{"compound": "Ca3PaNp2N6", "space_group": "C2/m", "method": "r²SCAN", "atomic volume [Å^3/atom]": 15.5}